Computed values

compound & symmetry & method & remark & result \\
\hline
CsBr3 & R-3m & HLE17 & - & calculated smallest direct gap 2.709 eV \\
W₃Co₃Al₂ & #155 & EAM (force field) & without LO-TO splitting & highest zone-center phonon 310 cm-1 \\
Rb₂CuCrI₆ & #164 & r2SCAN0 & - & magnetic moment 0.30 μB/atom \\
Ag2ZnAlTe4 & Aem2 & r2SCAN+SOC & doubtful: it includes the strain energy of another functional's geometry & energy relative to the I-4 order 12.53 meV/atom \\